At the r2SCAN+rVV10 level, a dopant–vacancy pair (Y on the Hf site, O vacancy) at the head-to-tail 90° (011) domain wall in the Pca21 phase of Hf0.5Zr0.5O2 (a twin that exchanges b and c, by the operation (a,c,b), cations ordered in planes that alternate along a, charge +1, defect at (0, 0, 0) and (0.25, -0.25, -0.25) of the non-polar parent's cell, 3-fold O site, one defect per 75 Å² of wall, wall moving with oxygen staying in its cation tetrahedron) (remark: not checked against measurements) shows an energy barrier for moving the defect-free domain wall over the same wall area of 0.067 eV. At the r2SCAN+rVV10 level, La_Hf at the head-to-tail 90° (011) DW in o-HfO2 (Pca21) (a twin that exchanges b and c, by the operation (a,c,b), charge -1, defect at (0, 0, 0) of the non-polar parent's cell, one defect per 74 Å² of wall, wall moving with oxygen staying in its cation tetrahedron) (remark: not checked against measurements) shows an energy barrier for moving the defect-free domain wall over the same wall area of 0.069 eV. According to LDA on r2SCAN+rVV10 geometries, a vacancy of O at the 180° domain wall on (010) in polar orthorhombic (Pca21) HfO2 (with the tetragonal pattern kept and the polar layers in register, charge +1, defect at (0.25, 0.75, 0.25) of the non-polar parent's cell, 3-fold O site, one defect per 53 Å² of wall, wall moving with oxygen staying in its cation tetrahedron) (remark: not checked against measurements) has an energy barrier for moving the defect-free domain wall over the same wall area of 0.191 eV. At the r2SCAN on r2SCAN+rVV10 geometries level, substitutional Al on the Hf site with a paired O vacancy at the 180° domain boundary on the (010) plane in polar Pca2₁ Hf0.5Zr0.5O2 (with the tetragonal pattern kept and the polar layers in register, cations ordered in planes that alternate along c, charge +1, defect at (0, 0, 0) and (0.25, -0.25, -0.25) of the non-polar parent's cell, 3-fold O site, one defect per 53 Å² of wall, wall moving with oxygen staying in its cation tetrahedron) (remark: not checked against measurements) shows an energy barrier for moving the defect-free domain wall over the same wall area of 0.158 eV. At the r2SCAN+rVV10 level, Y_Hf at the head-to-tail 90° (011) DW in o-HfO2 (Pca21) (a twin that exchanges b and c, by the operation (a,c,b), charge -1, defect at (0.5, 0.5, 0) of the non-polar parent's cell, one defect per 74 Å² of wall, wall moving with oxygen staying in its cation tetrahedron) (remark: not checked against measurements) shows an energy barrier for moving the defect-free domain wall over the same wall area of 0.069 eV. According to PBEsol on r2SCAN+rVV10 geometries, Al in place of Hf paired with a vacancy of O at the 180° domain wall on (100) in polar orthorhombic (Pca21) HfO2 (with the tetragonal pattern kept and the polar layers in register, charge +1, defect at (0, 0, 0) and (0.25, -0.25, -0.25) of the non-polar parent's cell, 3-fold O site, one defect per 51 Å² of wall, wall moving with oxygen staying in its cation tetrahedron) (remark: not checked against measurements; depends on the cell's width) has an energy barrier for moving the defect-free domain wall over the same wall area of 0.321 eV. According to PBEsol on r2SCAN+rVV10 geometries, O-bound H⁺ at the 180° DW on (100) in o-HfO2 (Pca2_1) (with the tetragonal pattern kept and the polar layers in register, charge +1, defect at (0.25, 0.25, 0.25) of the non-polar parent's cell, 4-fold O site, one defect per 51 Å² of wall, wall moving with oxygen staying in its cation tetrahedron) (remark: not checked against measurements; depends on the cell's width) has an energy barrier for moving the defect-free domain wall over the same wall area of 0.321 eV.